Q: What does HSE06 give for ZnSnHg4S2Se4 [Cm]?
A: The mean distance d_avg of the 4 nearest atoms from the Sn site is 2.805 Å.

Task: estimate the r2SCAN+rVV10 result for Ta2SnTe5Se [Cm].
Answer: mean distance d_avg of the 4 nearest atoms from the Sn site 3.051 Å

Q: What does HSE06 give for Cd3SnS4 [Pm]?
A: The mean distance d_avg of the 4 nearest atoms from the Sn site is 2.767 Å.

Q: What does HSE06+D3 give for C14H24Sn2 [C2/m]?
A: The mean distance d_avg of the 4 nearest atoms from the Sn site is 2.127 Å.

Task: estimate the r2SCAN result for ordered Mg2Cd0.5Hg0.5SnSe4 [Pm].
Answer: mean distance d_avg of the 4 nearest atoms from the Sn site 3.003 Å

Task: estimate the r2SCAN result for Sn3MgSr2 [Cm].
Answer: mean distance d_avg of the 4 nearest atoms from the Sn site 3.071 Å

Task: estimate the r2SCAN result for Ag4SnGeSe2Te4 [Cm].
Answer: mean distance d_avg of the 4 nearest atoms from the Sn site 2.699 Å

Q: What does PBEsol give for SnCu2SeS2 [Cc]?
A: The mean distance d_avg of the 4 nearest atoms from the Sn site is 2.511 Å.

Q: What does HSE06 give for SnCs2IClBr2 [Pm]?
A: The mean distance d_avg of the 4 nearest atoms from the Sn site is 2.869 Å.

Task: estimate the HSE06 result for ordered SnHg0.5Zn0.5S2 [Cm].
Answer: mean distance d_avg of the 4 nearest atoms from the Sn site 2.843 Å